the Pt1 Sr3 Zn3 (001) surface (space group Imm2, #44) was studied in r2SCAN meta-GGA, where its surface energy equals 0.37 J m-2.
Within perturbation theory (r2SCAN), CsSO2F (space group Pnma) is found to have an electronic dielectric constant supplied to AMSET of 2.3.
the B2 TiCo (211) surface (space group Pm-3m, #221) was studied in r2SCAN meta-GGA, where its surface energy equals 2.64 J m-2.
Within r2SCAN+rVV10, Cl3 I1 Nb1 (space group Immm, #71) is found to have a formation energy per atom of -1.36 eV atom⁻¹.
Within HSE06 hybrid DFT, Ge1 Mg1 Rb2 Te4 (space group I-42m, #121) is found to have a maximum directional lattice thermal conductivity κ_lat at T = 300 K (BTE with HSE06 force constants) of 1.30 W m⁻¹ K⁻¹.
Within r2SCAN meta-GGA, Ga3 Ni1 Zr2 (space group Cm, #8) is found to have a signed spin polarisation of the current (majority +, minority −) of 0.00 %, a smallest unscreened plasma frequency for any polarisation direction of 2.92 eV, a plasma frequency maximized over polarization directions of 3.86 eV, a resistivity–mean free path product of 18.3 10⁻¹⁶ Ω m², a best-axis ρλ product of 13.6 10⁻¹⁶ Ω m² and a ρ_0λ along the worst transport axis of 22.5 10⁻¹⁶ Ω m².
Within r2SCAN meta-GGA, Cu10 In7 (space group C2/m, #12) is found to have a bulk modulus K of 103 GPa.
C3 Ti2 V2 (space group R-3m, #166) was studied in r2SCAN meta-GGA, where its energy width of the hyperbolic regime equals 0.00 eV, its chroma C* equals 5, its CIE 1976 lightness (L*) equals 77, its a* equals 1, its CIELAB yellow-blue coordinate b* equals 4 and its lowest of the three principal plasma energies equals 3.18 eV.
Li4 O4 Pb1 (space group Cmcm, #63) was studied in r2SCAN meta-GGA, where its bulk modulus K equals 73 GPa.
cotunnite HfO2 (space group Pnma, #62) was studied in r2SCAN meta-GGA, where its theoretical density equals 11.76 g/cc, its decomposition energy ΔE_d (compound minus competing phases) equals 116 meV/atom and its cohesive energy per atom equals 7.70 eV atom⁻¹. Experimentally, HfO2 (monoclinic, P21/c) has a cohesive energy of 7.81 eV per atom (atomization enthalpy at 298 K, thermochemical cycle). Experimentally, HfO2 (phase not stated) has a density of 10.108 g/cm³ (X-ray diffraction).
Within r2SCAN meta-GGA, BaLa2O4 (space group Pnma) is found to have a modulus of rigidity (G) of 42 GPa and an E-modulus of 109 GPa.
Within r2SCAN meta-GGA, Co3 Si1 (space group P63/mmc, #194) is found to have a maximum on-site magnetic moment of 1.43 μ_B, a spontaneous magnetization of 1.09 T, an absolute value of the spin polarization at E_F of 28 % and a lowest energy among non-FM spin configurations, referenced to FM of 15 meV per magnetic atom.
Within HSE06 hybrid DFT, I4 K1 Nb1 S1 (space group C2, #5) is found to have a calculated direct gap E_g^dir of 1.94 eV, a theoretical density of 3.87 g/cc and a decomposition energy ΔE_d (compound minus competing phases) of 44 meV/atom.
Within r2SCAN meta-GGA, Au2 Sc1 (space group I4/mmm, #139) is found to have a bulk modulus K of 132 GPa.
Cd1 Cu2 Se2 Si1 Te2 (space group Fmm2, #42) was studied in r2SCAN+rVV10, where its theoretical density equals 5.71 g/cc, its decomposition energy ΔE_d (compound minus competing phases) equals 32 meV/atom and its cohesive energy per atom equals 3.41 eV atom⁻¹.
Au1 Ca1 Ga1 (space group Pnma, #62) was studied in Meep, on r2SCAN, where its extinction ratio of the wire-grid polariser at a wavelength of 193 nm equals 11.9 dB and its wire-grid polarizer transmittance at 193 nm equals 24 %.
the trirutile Fe2TeO6 (110) surface was studied in r2SCAN meta-GGA, where its surface energy equals 1.00 J m-2.
Within Meep, on r2SCAN+rVV10, Cu1 Ga1 Mn1 (space group P63/mmc, #194) is found to have an extinction ratio of the wire-grid polariser at a wavelength of 365 nm of 32.0 dB and a wire-grid polarizer transmittance at 365 nm of 67 %.
Sc3BO6 (space group Pnma) was studied in r2SCAN+rVV10, where its theoretical density equals 3.73 g/cc, its decomposition energy ΔE_d (compound minus competing phases) equals 35 meV/atom and its cohesive energy per atom equals 7.17 eV atom⁻¹.
Mg2 O3 V1 (space group P-3m1, #164) was studied in r2SCAN meta-GGA, where its min. optical phonon freq. (Γ point) equals 213 1/cm.
Ga1 S6 Sc3 (space group R3, #146) was studied in Boltzmann equation in r2SCAN, where its coherence fraction κ_C/(κ_P + κ_C) at 300 K from r2SCAN BTE calculations equals 30.00 %, its κ_ph anisotropy ratio (max/min, 300 K, r2SCAN-BTE) equals 1.14, its r2SCAN BTE phonon thermal conductivity κ_ph in the direction of poorest heat conduction at 300 K equals 1.37 W m⁻¹ K⁻¹, its mean phonon Γ/ω at 300 K (r2SCAN BTE) equals 4.90 % and its isotropic average of the lattice thermal conductivity at 300 K at the r2SCAN level equals 1.44 W m⁻¹ K⁻¹.
Sr2GdCu3O7 (space group Pmmm) was studied in r2SCAN+U, where its magnetic moment per atom equals 0.00 μB/atom.
Cr2 Ti1 (space group Fd-3m, #227) was studied in r2SCAN meta-GGA, where its magnetic moment per atom equals 0.00 μB/atom.
Within optB86b-vdW, Ti1 W7 (space group R-3m, #166) is found to have a formation energy per atom of -0.07 eV atom⁻¹.